{"compound": "low-density amorphous InGaZnO4 (5.53 g/cm³)", "system": "O atom (bonded to 2 Ga and 1 Zn; 1.92 Å from the defect) at interstitial H (charge +1; as a hydroxyl; nearest metals Ga at 2.4 Å, In at 2.7 Å, Ga at 2.8 Å, Zn at 2.9 Å and Ga at 2.9 Å)", "method": "DFT (r2SCAN)", "remark": "not checked against measurements; a learned potential made the glass; without the cell's charged background, about 0.2 eV higher per unit of positive charge; with the core hole its sign may differ", "initial-state O 1s binding-energy shift (relative to its element's mean in the defect-free film) [eV]": 0.55, "initial-state O 1s binding-energy shift (relative to the same atom without the defect) [eV]": 0.37}